DFT results

We ran CAM-B3LYP on triclinic Li₆TaNb₄VCo₆Al₆ (P1, no. 1) and found that its energy of mixing from Li3TaNb2Co3Al3 and Li3Nb2VCo3Al3 in the Cc structure is 1.898 meV/atom.